1. In2SSeTe (space group Cm): mTASK mean electron effective mass 0.26 electron masses
2. GaCdKTe3 (space group P1): DFT (PBEsol) (remark: doubtful: the gap is so narrow that the bands may be inverted) hole mass (harmonic mean over directions) 0.966 m_e